DFT results

DFT-r2SCAN predicts that ordered BeSn0.5Si0.5As2 (I-4) (remark: signs depend on the cell's orientation) has a Pockels coefficient (r63) of -1.23 pm/V, a Pockels coefficient (r41) of -0.89 pm/V, a Pockels coefficient (r51) of 0.26 pm/V and a Pockels coefficient (r13) of 0.15 pm/V.
DFT-r2SCAN predicts that ordered Mg0.125Zn0.875Se (F-43m) (remark: signs depend on the cell's orientation) has a Pockels coefficient (r41) of -2.28 pm/V.
r²SCAN and r²SCAN+rVV10 gives ZnAl2Te4 (P-42m) (remark: signs depend on the cell's orientation) a Pockels coefficient (r63) of -3.14 pm/V and a Pockels coefficient (r41) of -2.73 pm/V.
r²SCAN and r²SCAN+rVV10 predicts that ZnIn2Te2Se2 (P1) (remark: signs depend on the cell's orientation) has a Pockels coefficient (r61) of 0.30 pm/V, a Pockels coefficient (r51) of -0.24 pm/V, a Pockels coefficient (r21) of 0.22 pm/V, a Pockels coefficient (r62) of 0.17 pm/V, a Pockels coefficient (r31) of -0.12 pm/V and a Pockels coefficient (r13) of -0.07 pm/V.
DFT-r2SCAN predicts that Mg3CrN4 (Pmn21) (remark: signs depend on the cell's orientation) has a Pockels coefficient (r23) of -0.76 pm/V, a Pockels coefficient (r33) of 0.71 pm/V, a Pockels coefficient (r42) of -0.66 pm/V, a Pockels coefficient (r13) of -0.31 pm/V and a Pockels coefficient (r51) of -0.14 pm/V.
DFT-r2SCAN predicts that ordered Hf0.5Zr0.5O2 (I41md) (remark: signs depend on the cell's orientation) has a Pockels coefficient (r13) of 0.03 pm/V, a Pockels coefficient (r51) of 0.01 pm/V and a Pockels coefficient (r33) of -0.01 pm/V.
DFT-r2SCAN predicts that CuScAs2O7 (C2) (remark: signs depend on the cell's orientation) has a Pockels coefficient (r12) of 0.85 pm/V and a Pockels coefficient (r32) of -0.36 pm/V.
r²SCAN and r²SCAN+rVV10 gives AsTeSe2 (P1) (remark: signs depend on the cell's orientation) a Pockels coefficient (r22) of -0.44 pm/V, a Pockels coefficient (r61) of -0.42 pm/V, a Pockels coefficient (r23) of 0.28 pm/V, a Pockels coefficient (r51) of 0.26 pm/V, a Pockels coefficient (r42) of 0.20 pm/V and a Pockels coefficient (r13) of 0.09 pm/V.